First-principles data

compound; symmetry; system; functional; remark; result
w-AlN; -; Hf–Ti defect pair (Hf_{Al}–Ti_{Al}), charge +1, spin 1/2, about Cs symmetry, nucleus: N with 3 Al at 1.88 to 1.93 Å, 1 Ti at 2.04 Å and 1 Hf at 2.90 Å, 2.04 Å from the atom with the most spin; PBEsol on HSE06 geometries; -; "a_iso(¹⁴N) -2.68 MHz; dipolar hyperfine coupling T of ¹⁴N (A∥ = A_iso + 2T) 1.91 MHz; quadrupolar coupling constant CQ for nitrogen-14 -0.56 MHz; spin density integrated over the atom's Voronoi cell 0.046 electrons"
zinc-blende BN; -; C–vacancy defect pair (C_{N}–V_{B}), charge -1, spin 1/2, about Cs symmetry, nucleus: N with 4 B at 1.55 to 1.59 Å, 2.48 Å from the atom with the most spin, mean of 2 alike; DD-PBE0 on HSE06 geometries; -; "a_iso(¹⁴N) 4.78 MHz; dipolar hyperfine coupling T of ¹⁴N (A∥ = A_iso + 2T) 1.69 MHz; quadrupolar coupling constant CQ for nitrogen-14 0.04 MHz; spin density integrated over the atom's Voronoi cell 0.026 electrons"
wurtzite GaN; P63mc, no. 186; Be-on-Ga substitution, charge 0, spin 1/2, about C3v symmetry, nucleus: N with 4 Ga at 1.95 Å, 2.99 Å from the atom with the most spin, mean of 3 alike; r2SCAN on HSE06 geometries; in a test radical the isotropic part was over 25% off the all-electron value; "a_iso(¹⁴N) 4.87 MHz; dipolar hyperfine coupling T of ¹⁴N (A∥ = A_iso + 2T) 2.84 MHz"